optB88-vdW//r2SCAN+rVV10 run on Mo (110), bare, reaction SiMe2(nBu)(NMe2) → SiMe2(nBu)* + NMe2* (SiMe2(nBu)(NMe2) = butyl(dimethylamino)dimethylsilane), 1.12 nm² cell (remark: r2SCAN+rVV10 missed its lab check on barriers; crowded by its periodic images) finished: activation barrier (from the adsorbed state) = 0.68 eV, transition-state energy (relative to the separated reactants) = -0.82 eV
r2SCAN+rVV10 run on Pt (111), bare, reaction Mo(NMe2)4 → Mo(NMe2)3* + NMe2* (Mo(NMe2)4 = tetrakis(dimethylamido)molybdenum), 1.07 nm² cell (remark: this method missed its lab check on barriers; a higher saddle may lie on the way; crowded by its periodic images; its electronic state is in doubt; other bonds change too) finished: activation barrier (from the adsorbed state) = 0.60 eV, transition-state energy (relative to the separated reactants) = -3.73 eV
rev-vdW-DF2//r2SCAN+rVV10 run on F-Si(100) surface (2×1, 1 F on each dimer atom), etch step (*O)(*Si)(*SiF)SiF + HF(g) → (*O)(*Si)SiF2 + *SiHF (HF breaking the Si-Si dimer bond; O inserted in one of its back bonds), 1.18 nm² cell (remark: r2SCAN+rVV10 missed its lab check on barriers) finished: activation barrier (from the adsorbed state) = 1.43 eV, transition-state energy (relative to the separated reactants) = 1.13 eV, reverse barrier = 2.89 eV
ωB97M-V//r2SCAN+rVV10 run on α-cristobalite SiO2(101) with 4.9 Q3 silanols (single Si-OH) per nm², reaction O-SiMe2(NMe2)* + NH2 → O-SiMe(NMe2)(CH2)* + NH3 (hydrogen abstraction by a radical; following O-H* + SiMe2(NMe2)2 → O-SiMe2(NMe2)* + HNMe2; the grafted Si is bonded to one O of the surface), 1.63 nm² cell (remark: not checked against measurements; depends on whether the radical takes a hydrogen bond) finished: activation barrier (from the adsorbed state) = 0.60 eV, transition-state energy (relative to the separated reactants) = 0.39 eV, reverse barrier (from the adsorbed products) = 0.79 eV
HSE06-D3(BJ)//r2SCAN+rVV10 run on F-terminated α-Al2O3(0001) (10.2 F/nm²), ligand transfer F* + HCl → Cl* + HF, which hands Cl to a top Al atom (originally bonded to 2 O and 2 F), 1.37 nm² cell (remark: r2SCAN+rVV10 missed its lab check on barriers; no saddle was found; the starting site has a lower form) finished: activation barrier (from the adsorbed state) = 0.47 eV, overall barrier (largest rise from any state to a later one, desorption included) = 0.47 eV
r2SCAN+rVV10 run on Si44N62H26 model of a-SiN:H with 20% hydrogen content, reaction Si-H + H2S → Si-SH + H2 of one molecule with one Si-H bond, at one 1.48 Å bond picked as typical, with the attacked Si bonded to 2 H and 2 N, and the leaving H to 1 Si (remark: barely checked against measurements; the glass is a bond-switching model; other bonds change too; probably about 0.2 eV too low, to judge by coupled cluster on molecules; includes the molecule's move from another atom, where it may react more easily) finished: activation barrier (from the molecule's lowest state beside the bond) = 1.09 eV
HSE06-D3(BJ)//r2SCAN+rVV10 with a ωB97M-V cluster correction run on Cl-passivated Ge(111), reaction SiH2Cl2(g) + Cl* → H* + SiHCl3(g) (exchange with a surface group; the two bonds swap partners) at a surface Ge atom, 1.25 nm² cell (remark: not checked against measurements) finished: activation barrier (from the adsorbed state) = 2.14 eV, transition-state energy (relative to the separated reactants) = 1.85 eV, reverse barrier (from the adsorbed products) = 2.53 eV, overall barrier (largest rise from any state to a later one, desorption included) = 2.14 eV
RPBE//r2SCAN+rVV10 run on Rh(111) with 1.0 Cl per nm² on its terrace, etch step *RhCl2 + *Cl → RhCl3(g) (the Rh is an adatom, and takes Cl from the terrace), 0.99 nm² cell (remark: not checked against measurements; a higher saddle may lie on the way; its electronic state is in doubt; r2SCAN+rVV10's magnetism here may be an artefact) finished: activation barrier = 0.42 eV, reverse barrier (from the adsorbed products) = 0.06 eV
ωB97M-V//r2SCAN+rVV10 run on a-Si3N4 with 4.3 NH2/nm² and 4.3 NH/nm², reaction [C2H3O2]* + Hf(OtBu)4 → OtBu* + [C2H3O2]Hf(OtBu)3 (Hf(OtBu)4 = tetrakis(tert-butoxo)hafnium) at a full inhibitor layer of acetic acid (bound by AcOH + NH2* → C2H3O2* + NH3; 4.3 per nm²), less one molecule per cell,, 1.16 nm² cell (remark: not checked against measurements; an unconfirmed saddle; crowded by its periodic images; its edge-sharing tetrahedra may be unusually reactive; one patch of a glass that a learned potential made; the slab has a lower form) finished: activation barrier (from the adsorbed state) = 3.15 eV
rev-vdW-DF2//r2SCAN+rVV10 run on bare Cu(111), reaction C2H3O2* + H2 → AcOH + H* at a full inhibitor layer of acetic acid (bound by AcOH → C2H3O2* + ½ H2; 6.7 per nm²), 1.48 nm² cell (remark: r2SCAN+rVV10 missed its lab check on layers' densities and losses; a higher saddle may lie on the way; other bonds change too) finished: activation barrier (from the adsorbed state) = 0.75 eV, transition-state energy (relative to the separated reactants) = 0.73 eV
rev-vdW-DF2//r2SCAN+rVV10 run on bare a-HfO2, etch step CCl4(g) → CCl3 (near the surface, with no covalent bond to it) + Cl (on 1 Hf), where the CCl3 is held as a cation (CCl4 breaking its C-Cl bond), 1.19 nm² cell (remark: not checked against measurements; one patch of a glass that a learned potential made) finished: activation barrier (from the adsorbed state) = 0.45 eV, transition-state energy (relative to the separated reactants) = -0.28 eV, reverse barrier = 0.05 eV, overall barrier (largest rise from any state to a later one) = 0.45 eV
r2SCAN+rVV10 run on bare TiN(100) surface, reaction Mo(PhEt)2 → Mo(PhEt)* + PhEt* (Mo(PhEt)2 = bis(ethylbenzene)molybdenum) at a full inhibitor layer of butanal (bound by butanal → C4H7O* + ½ H2; 5.6 per nm²), 1.78 nm² cell (remark: not checked against measurements; a structure isn't fully relaxed; a surface atom is drawn up, over an unknown barrier; from a constrained structure, not a true saddle; its electronic state is in doubt; the inhibitors move aside, over an unknown barrier) finished: activation barrier (from the adsorbed state) = 8.01 eV